First-principles data

Compound  System  Theory  Remark  Quadrupole coupling C_Q of ¹¹⁵In [MHz]
a-InGaZnO4 cooled at a rate of 3 × 10¹² K/s  In atom (bonded to 5 O at 2.05 to 2.27 Å), defect-free, quenched sample 8  HSE06 on r²SCAN geometries  such values missed their lab check, which had only other elements; a learned potential made the glass  400